DFT results

[r2SCAN] InNiZr in #189: smallest principal plasma frequency = 0.70 eV, maximum plasma frequency over all directions = 4.32 eV, plasma frequency along the a axis = 0.70 eV, plasma frequency for light polarized along b = 0.70 eV, plasma energy along the c direction = 4.32 eV, rms group velocity of electrons at the Fermi energy = 3.74 10⁵ m/s
[PBEsol] N4Ni7Sr3 in #71: smallest principal plasma frequency = 0.41 eV, maximum plasma frequency over all directions = 3.12 eV, plasma frequency along the a axis = 2.04 eV, plasma frequency for light polarized along b = 3.12 eV, plasma energy along the c direction = 0.41 eV, rms group velocity of electrons at the Fermi energy = 1.91 10⁵ m/s
[r2SCAN] GeSb3Se6 in #146: smallest principal plasma frequency = 1.12 eV, maximum plasma frequency over all directions = 1.79 eV, plasma frequency along the a axis = 1.79 eV, plasma frequency for light polarized along b = 1.79 eV, plasma energy along the c direction = 1.12 eV, rms group velocity of electrons at the Fermi energy = 3.05 10⁵ m/s
[r2SCAN] Nb3Te2 in I4/mmm: smallest principal plasma frequency = 1.22 eV, maximum plasma frequency over all directions = 4.90 eV, plasma frequency along the a axis = 4.90 eV, plasma frequency for light polarized along b = 4.90 eV, plasma energy along the c direction = 1.22 eV, rms group velocity of electrons at the Fermi energy = 5.50 10⁵ m/s
[r2SCAN] PrPd2Au4 in I4/mmm: smallest principal plasma frequency = 3.43 eV, maximum plasma frequency over all directions = 4.90 eV, plasma frequency along the a axis = 4.90 eV, plasma frequency for light polarized along b = 4.90 eV, plasma energy along the c direction = 3.43 eV, rms group velocity of electrons at the Fermi energy = 6.23 10⁵ m/s
[r2SCAN] Mg2Pd3In3 in R-3m: smallest principal plasma frequency = 5.23 eV, maximum plasma frequency over all directions = 6.68 eV, plasma frequency along the a axis = 6.68 eV, plasma frequency for light polarized along b = 6.68 eV, plasma energy along the c direction = 5.23 eV, rms group velocity of electrons at the Fermi energy = 8.97 10⁵ m/s
[r2SCAN] AlW5 in #65: smallest principal plasma frequency = 3.16 eV, maximum plasma frequency over all directions = 4.46 eV, plasma frequency along the a axis = 4.46 eV, plasma frequency for light polarized along b = 3.16 eV, plasma energy along the c direction = 4.12 eV, rms group velocity of electrons at the Fermi energy = 4.80 10⁵ m/s
[PBEsol] CsPbTl in #8: smallest principal plasma frequency = 0.48 eV, maximum plasma frequency over all directions = 4.94 eV, plasma frequency along the a axis = 0.72 eV, plasma frequency for light polarized along b = 4.94 eV, plasma energy along the c direction = 1.06 eV, rms group velocity of electrons at the Fermi energy = 6.00 10⁵ m/s
[r2SCAN] Y2Pd7Al12 in P-6: smallest principal plasma frequency = 2.08 eV, maximum plasma frequency over all directions = 5.22 eV, plasma frequency along the a axis = 2.08 eV, plasma frequency for light polarized along b = 2.08 eV, plasma energy along the c direction = 5.22 eV, rms group velocity of electrons at the Fermi energy = 6.15 10⁵ m/s
[r2SCAN] Ca3Ga2Pd2 in #57: smallest principal plasma frequency = 1.45 eV, maximum plasma frequency over all directions = 2.92 eV, plasma frequency along the a axis = 1.45 eV, plasma frequency for light polarized along b = 2.92 eV, plasma energy along the c direction = 2.04 eV, rms group velocity of electrons at the Fermi energy = 3.25 10⁵ m/s
[r2SCAN] AlCHf3 in #63: smallest principal plasma frequency = 2.44 eV, maximum plasma frequency over all directions = 5.74 eV, plasma frequency along the a axis = 5.74 eV, plasma frequency for light polarized along b = 2.44 eV, plasma energy along the c direction = 3.54 eV, rms group velocity of electrons at the Fermi energy = 4.86 10⁵ m/s
[PBEsol] Ni2Sc2Sn in #127: smallest principal plasma frequency = 3.08 eV, maximum plasma frequency over all directions = 5.66 eV, rms group velocity of electrons at the Fermi energy = 3.85 10⁵ m/s, resistivity scaling figure of merit ρ_0 × λ = 12.5 10⁻¹⁶ Ω m², best-axis ρλ product = 7.4 10⁻¹⁶ Ω m², ρ × λ (worst-case axis) = 19.1 10⁻¹⁶ Ω m²
[r2SCAN] HfTaPt6 in P63/mmc: smallest principal plasma frequency = 1.99 eV, maximum plasma frequency over all directions = 2.63 eV, plasma frequency along the a axis = 2.63 eV, plasma frequency for light polarized along b = 2.63 eV, plasma energy along the c direction = 1.99 eV, rms group velocity of electrons at the Fermi energy = 2.99 10⁵ m/s
[r2SCAN] Ga2Ni3Zr in #194: smallest principal plasma frequency = 2.05 eV, maximum plasma frequency over all directions = 4.13 eV, plasma frequency along the a axis = 4.13 eV, plasma frequency for light polarized along b = 4.13 eV, plasma energy along the c direction = 2.05 eV, rms group velocity of electrons at the Fermi energy = 3.57 10⁵ m/s
[r2SCAN] Ca3LiSb in #63: smallest principal plasma frequency = 2.15 eV, maximum plasma frequency over all directions = 2.79 eV, plasma frequency along the a axis = 2.79 eV, plasma frequency for light polarized along b = 2.15 eV, plasma energy along the c direction = 2.76 eV, rms group velocity of electrons at the Fermi energy = 3.60 10⁵ m/s
[r2SCAN] Cu2SSnTe2 in #44: smallest principal plasma frequency = 1.29 eV, maximum plasma frequency over all directions = 1.86 eV, rms group velocity of electrons at the Fermi energy = 3.70 10⁵ m/s, resistivity scaling figure of merit ρ_0 × λ = 84.3 10⁻¹⁶ Ω m², best-axis ρλ product = 59.4 10⁻¹⁶ Ω m², ρ × λ (worst-case axis) = 108.7 10⁻¹⁶ Ω m²